DFT results

When the reaction Ru(chd)(CO)2* + H2 → Ru(chd)(CO)(H2)* + CO (with further changes of bonds) on AlN(0001), with NH2 on three in four of the top Al atoms and NH3 on the rest, carrying the product of Ru(chd)(CO)3 → Ru(chd)(CO)2* + CO (surface cell area 1.00 nm²) is calculated with r2SCAN+rVV10 (remark: not checked against measurements; a higher saddle may lie on the way; other bonds change too; the ligand could probably leave far faster unaided; the polar slab has an unscreened field; the reference surface relaxed to a lower form; the saddle may be that of another motion; the surface rearranged as it relaxed), the highest energy barrier from a minimum lying on the path itself is 2.64 eV.
When the reaction C8H17S* + H2O → OctSH + OH* at a full inhibitor layer of 1-octanethiol (bound by OctSH → C8H17S* + ½ H2; 6.1 per nm²) on W (110), bare (surface cell area 1.48 nm²) is calculated with RPBE//r2SCAN+rVV10 (remark: r2SCAN+rVV10 missed its lab check on layers' densities and losses; a higher saddle may lie on the way; other bonds change too), the highest energy barrier from a minimum lying on the path itself is 0.76 eV.